Y2Sc3InN6 (space group Pm, No. 6) was studied in GGA-PBE, where its mean interatomic distance between scandium and its 5 nearest neighbouring atoms equals 2.233 Å and its mean interatomic distance between indium and its 5 nearest neighbouring atoms equals 2.286 Å.